formula & space group & system & theory & remark & result \\
\hline
single Sn atom on freestanding pristine graphene & - & at its adsorption site & r2SCAN+rVV10 & - & net Bader charge of Sn 0.09 e; Hirshfeld magnetic moment of Sn 1.65 μB; total magnetic moment 2 μB; nearest-neighbour Sn–C distance 2.79 angstrom \\
cassiterite (SnO$_2$) & - & silicon substituting for tin, charge 0, atom: Sn with 6 O at 2.04 to 2.11 Å, 3.1 Å from the defect & r2SCAN & - & ground-state q$_{Bader}$(Sn) 2.56 e; Δq$_{Bader}$(Sn) relative to the pristine bulk -0.02 e \\
Sn (single atom) / free-standing 1L h-BN with divacancy & - & at its adsorption site & r2SCAN+rVV10 & - & net Bader charge of Sn 1.09 e; Hirshfeld magnetic moment of Sn 0.00 μB; total magnetic moment 0 μB; nearest-neighbour Sn–N distance 2.08 angstrom \\
gaseous tetrakis(dimethylamido)tin (Sn(NMe2)4) & - & Sn atom (bonded to 4 N), molecule in isolation & r2SCAN on r2SCAN+rVV10 geometries & - & ground-state partial charge on Sn from Bader analysis 2.09 e; atoms-in-molecules (AIM) charge on Sn with the core vacancy present and its charge counted 2.29 e \\
TiN(111), with a full layer of O in the places of the next N, and H on one O in three & - & Sn atom (in C6H20N3Sn, which has no bond to the surface; bonded to 3 N) of reacted Sn(NMe2)4 (split into C6H20N3Sn (with H2 from the slab, with no bond to the surface) and C2H7N (with H from the slab, with no bond to the surface)), coverage 1.08 per nm² & r2SCAN on r2SCAN+rVV10 geometries & an idealized termination; other products may be lower; the hole is probably overscreened in this small cell; a charge-transfer final state, so the main line may lie higher & atoms-in-molecules (AIM) charge on Sn with the core vacancy present and its charge counted 1.41 e; Bader electron gain ΔN of the adsorbate in response to core ionization (overestimates the transferred charge) 0.60 \\
low quartz (SiO$_2$) & - & pair made of interstitial fluorine and tin substituting for silicon, charge -1, atom: Sn with 4 O at 1.95 to 1.99 Å and 1 F at 1.99 Å, part of the defect & r2SCAN & - & ground-state q$_{Bader}$(Sn) 2.60 e \\
one tin atom on free-standing monolayer 1H-MoS$_2$ with one molybdenum vacancy & - & at its adsorption site & r2SCAN+rVV10 & - & net Bader charge of Sn 1.08 e; Hirshfeld magnetic moment of Sn 0.00 μB; total magnetic moment 0 μB; nearest-neighbour Sn–S distance 2.49 angstrom \\
Cu & No. 225 & cleavage fracture on a (111) plane decorated with Sn_Cu substitutional defects, Sn in the uncleaved crystal, Sn areal density 4.52 nm⁻², i.e. 1 per 4 primitive 2D cells, uncharged cell, interlayer spacing 2.06 Å at the cut & r2SCAN & - & Sn Bader charge 0.39 e; shortest Sn-Cu interatomic distance 2.527 angstrom; expansion perpendicular to the sheet 0.28 angstrom \\
InGaZnO$_4$ & No. 10 & pair made of antisite zinc on the gallium sublattice and tin substituting for gallium, Ga and Zn ordered in rows, charge 0, atom: Sn with 5 O at 1.96 to 2.07 Å, part of the defect & r2SCAN & - & ground-state q$_{Bader}$(Sn) 2.45 e \\
CoSi$_2$ & No. 225 & tin substituting for silicon & r2SCAN & - & Sn Bader charge 0.59 e; local magnetic moment on Sn 0.0 μB; relaxation volume 10.2 Å³; shortest Sn-Co interatomic distance 2.43 angstrom; shortest Sn-Si interatomic distance 2.73 angstrom \\
substitutional Sn on the Ti site in amorphous TiN & - & avg. over sites & r2SCAN & a learned potential made the glass & net Bader charge of Sn 1.23 e; Bader volume of Sn 16.0 Å³; Sn magnetic moment 0.0 μB; nearest-neighbour distance from Sn 2.12 angstrom \\
Sn atom inserted into amorphous TiSi & - & seeded in the largest open-volume sites and relaxed, site-averaged & r2SCAN & a learned potential made the glass & q$_{Bader}$(Sn) at the lowest-barrier saddle point -0.37 e; Bader volume of Sn at the saddle point of the lowest-barrier hop 22.6 Å³; magnetic moment on Sn at the transition state for the lowest-energy-barrier hop 0.0 μB; closest-atom distance from Sn at the transition state of the lowest-barrier diffusion hop 2.59 angstrom \\
Ta$_2$N & No. 162 & tin diffusion via vacancies, on the Ta sublattice, in a pair with one Ta vacancy & r2SCAN & - & Bader atomic charge of tin in the transition-state configuration 0.25 e; transition-state tin magnetic moment 0.0 μB; saddle-point relaxation volume 3.6 Å³; d$_{min}$(Sn-N) at the TS 2.31 angstrom; d$_{min}$(Sn-Ta) at the TS 2.85 angstrom \\
Sn atom inserted into amorphous Ta$_{50}$C$_{25}$N$_{25}$ & - & seeded in the largest open-volume sites and relaxed, site-averaged & r2SCAN & a learned potential made the glass & q$_{Bader}$(Sn) at the lowest-barrier saddle point -0.08 e; Bader volume of Sn at the saddle point of the lowest-barrier hop 21.6 Å³; magnetic moment on Sn at the transition state for the lowest-energy-barrier hop 0.0 μB; closest-atom distance from Sn at the transition state of the lowest-barrier diffusion hop 2.38 angstrom \\
tetragonal SnO & - & pair made of the oxygen vacancy and the oxygen vacancy, in the q = +2 charge state & r2SCAN & the vacancy's electrons may be shared out unevenly & 2-atom average of the Sn net atomic charge (Bader) at 1.7 Å from the defect center 0.69 e; 4-atom average of the O net atomic charge (Bader) at 2.9 Å from the defect center -1.31 e; 2-atom average of the Sn net atomic charge (Bader) at 3.3 Å from the defect center 1.24 e; 2-atom average of the Sn net atomic charge (Bader) at 3.4 Å from the defect center 1.25 e; Q_O (Bader, single atom at r = 3.7 Å from the defect centre) -1.32 e; Q_O (Bader, single atom at r = 3.8 Å from the defect centre) -1.31 e \\
single Sn impurity in carbon-doped silicon oxide (SiCOH) with 25% CH$_2$ bridging & - & in the +2 charge state, mean over the most stable site of each cell & r2SCAN & the glass is a bond-switching model & net Bader charge of Sn 1.55 e; total magnetic moment 0 μB \\
isolated Sn atom on a suspended pristine 1T-HfSe$_2$ monolayer & - & at its adsorption site & r2SCAN+rVV10 & - & net Bader charge of Sn 0.96 e; nearest-neighbour Sn–Se distance 2.71 angstrom; nearest-neighbour Sn–Hf distance 3.35 angstrom \\
TiAlN$_2$ & No. 141 & diffusion of interstitial tin, ordered alloy & r2SCAN & - & Bader atomic charge of tin in the transition-state configuration -0.13 e; transition-state tin magnetic moment 0.0 μB; saddle-point relaxation volume 36.5 Å³; d$_{min}$(Sn-N) at the TS 2.04 angstrom; d$_{min}$(Sn-Al) at the TS 2.24 angstrom; d$_{min}$(Sn-Ti) at the TS 2.51 angstrom \\
GaN & P63mc & Sn on Ga's site at the prismatic stacking fault on (11-20), with a shift of 1/2[1-101], charge +1 & r2SCAN & - & tin Bader net charge at the nearest site to the fault plane 2.02 e; d$_{min}$(Sn–X) at the site nearest the fault plane, X = any neighboring atom 2.02 angstrom; net atomic charge of Sn from Bader analysis, far from the fault 2.05 e; d$_{NN}$(Sn) far from the fault 2.042 angstrom \\
WSi$_2$ & No. 139 & Sn substituting for Si at the (110) stacking fault, displacement vector 1/4[1$\bar{1}$1] & r2SCAN & - & tin Bader net charge at the nearest site to the fault plane 0.25 e; d$_{min}$(Sn–X) at the site nearest the fault plane, X = any neighboring atom 2.66 angstrom; net atomic charge of Sn from Bader analysis, far from the fault 0.25 e; d$_{NN}$(Sn) far from the fault 2.646 angstrom; V$_{rel}$ (far from the fault) 9.3 Å³ \\